* tetragonal EuRh4SbAs2 (P4/mmm): r2SCAN density 9.48 g/cc, cohesive energy Ec 4.76 eV/atom, electronic density of states at the Fermi level N(EF) 0.48 per eV per atom
* tetragonal CsZn4As3 (P4/mmm): r2SCAN+rVV10 density 5.65 g/cc, E_compound − E_competing phases -41 meV/atom, cohesive energy Ec 2.49 eV/atom
* orthorhombic ordered RbI0.6Br0.2Cl0.2 (Imm2): r2SCAN+rVV10 density 3.47 g/cc, cohesive energy Ec 2.99 eV/atom
* Mn3PN4 (I-42m): r2SCAN density 4.81 g/cc, cohesive energy Ec 4.68 eV/atom, electronic density of states at the Fermi level N(EF) 0.041 per eV per atom